Formula; Symmetry; System; experiment; Method; Calculated band-gap energy [eV]
Heusler ScCu₂Al; -; -; -; optB88-vdW; 0.00
trigonal Ge4 Si7 Sn1; P3m1; -; -; HISS; 0.47
η-Ti₃N₂; -; under 10 GPa pressure; -; DFT-LDA; 0.00
Ta2CuAl5; P4/mmm; on the lattice of Mo2CuAl5; -; DFT-LDA; 0.00
β-TaNO; P21/c; -; band gap = 2.4 eV (powder, metal-loaded photocatalyst); EV93; 2.21
rhombohedral Ag1 Fe1 Ni2; R-3m; -; -; r2SCAN-L; 0.00
tetragonal Al2 In1 P3; I-4m2; +2% (001) biaxial strain; -; r²SCAN; 1.91
cubic barium silicofluoride (BaSiF₆); Fm-3m; +4.5% biaxial strain in (001), no Poisson relaxation; -; vdW-DF-cx; 6.48